crystal, symmetry, case, method, remark, average electron effective mass [m_e]
ordered Mg0.5Zn0.5O, "P3m1, No. 156", -, LDA, -, 0.25
ordered InP0.75As0.25, "Cm, No. 8", -, PBEsol, -, 0.03
LiZnSb, P63mc, "+2.4% uniaxial strain along [010], other dimensions held", LDA, doubtful: the gap is so narrow that the bands may be inverted, 0.13
Zr2PbBaO6, "P4/mmm, No. 123", -4.5% uniaxial strain along [110], LDA, -, 0.44
GeSb2Se2Te2, -, "sheet, +2.4% biaxial strain in its plane", GLLB-SC, -, 0.14
ordered Ba0.5Sr0.5PbO3, "Imm2, No. 44", +3% shear strain between [100] and [010], WC, -, 0.45
WHfO5, "I4mm, No. 107", -, r2SCAN, -, 0.48
Ga2ScN3, "Imm2, No. 44", -, r2SCAN, -, 0.31
NbInBa2O6, "P4/mmm, No. 123", "+3% biaxial strain in the (001) plane, other dimensions held", PBEsol, doubtful, 0.47
Ge2N2O, Cmc21, -, vdW-DF, -, 0.33
vacancy-ordered double perovskite PtK2Br6, -, -, PBEsol, -, 0.41
ordered GeS0.5Te0.5, "Cm, No. 8", -, PBEsol, -, 0.16
ScLaB2Se6, "R-3, No. 148", -, r2SCAN, -, 1.04
CdRbCl3, "P63mc, No. 186", -, r2SCAN, -, 0.43
h-BN, P63/mmc, +1% biaxial strain in the (0001) plane, rVV10, -, 0.55
Ga5ScN6, R3, on the lattice of Ga5AlN6, LDA, -, 0.24